Calculated properties

| formula | space group | system | theory | work function [eV] | experimental value |
|---|---|---|---|---|---|
| Ba$_2$Bi | I4/mmm | (101) slab | r²SCAN+rVV10 | 2.27 | - |
| CaAg$_3$Ga$_2$ | Cmmm | (221) slab | DFT-r2SCAN | 3.81 | - |
| La$_2$NiSb | Pnma | (101) slab | DFT-r2SCAN | 3.52 | - |
| Pt | Fm-3m | (211) surface | DFT-r2SCAN | 5.61 | Pt (fcc, Fm-3m): work function 5.65 eV (298 K) |
| MnCo$_5$Ga$_4$ | R-3m | (10-11) slab | DFT-r2SCAN | 4.53 | - |
| BaCu$_3$As$_2$ | C2/m | (20-1) slab | DFT-r2SCAN | 4.07 | - |
| Cr3Si-type V$_3$Ni | - | (100) slab | DFT-r2SCAN | 4.12 | - |
| NiAs-type ScTe | P63/mmc | (10-11) surface | DFT-PBEsol | 2.73 | - |
| V$_2$AlN | P6$_3$/mmc | (10-10) slab | DFT-r2SCAN | 3.99 | - |
| BaAg$_3$Cd$_2$ | P6/mmm | (21-32) slab | DFT-r2SCAN | 3.22 | - |
| YFe$_5$B$_2$ | Immm | (011) slab | DFT-r2SCAN | 2.75 | - |
| rhombohedral Y$_2$Fe$_{17}$ | - | (10-11) slab | DFT-r2SCAN | 3.79 | - |